Calculated properties

compound; system; functional; thermoelectric power at 600 K and a carrier density of 1e+18 cm⁻³ [μV/K]; thermoelectric power at 600 K and a carrier density of 1e+19 cm⁻³ [μV/K]; thermoelectric power at 600 K and a carrier density of 1e+20 cm⁻³ [μV/K]; thermoelectric power at 600 K and a carrier density of 1e+21 cm⁻³ [μV/K]
hexagonal GaP; holes in the valence band; r2SCAN+SOC; 581; 384; 199; 73